Calculated properties

B trapped at a vacancy of Pt in Al2Pt in #225 (boron with 8 Al in its first coordination shell) was studied in PBEsol on rescaled r2SCAN geometries (remark: not checked against measurements; the lowest interstitial has a host atom off its site, which may take a high barrier to reach; in the undisturbed crystal it would dissolve less, bind to vacancies much more strongly and perhaps move faster), where its interstitial B–vacancy binding energy without zero-point correction (positive = attractive) equals 2.24 eV and its trapping energy of interstitial boron at the vacancy (positive if trapping is favourable, including r2SCAN zero-point energy) equals 2.24 eV.

Within PBEsol on rescaled r2SCAN geometries, B trapped at a vacancy of Si in Pd2Si in P-62m (the lowest of the inequivalent Si sites, B next to 9 Pd) (remark: not checked against measurements; includes the vacancy's move to another kind of site) is found to have an interstitial B–vacancy binding energy without zero-point correction (positive = attractive) of 2.16 eV and a trapping energy of interstitial boron at the vacancy (positive if trapping is favourable, including r2SCAN zero-point energy) of 2.19 eV.

Within RPBE on rescaled r2SCAN geometries, B trapped at a vacancy of N in Ti2N in P42/mnm (B next to 6 Ti) (remark: not checked against measurements) is found to have an interstitial B–vacancy binding energy without zero-point correction (positive = attractive) of 1.85 eV and a trapping energy of interstitial boron at the vacancy (positive if trapping is favourable, including r2SCAN zero-point energy) of 1.85 eV.